DFT results

Compound, Symmetry, Method, Result
CNH6F, R3m, PBEsol+D3, frequency of the lowest Γ-point optical mode (negative values denote imaginary frequencies) 135.4 cm-1
GaIn2Y6P3, C2/m, HSE06 hybrid DFT, computed energy gap 0.00 eV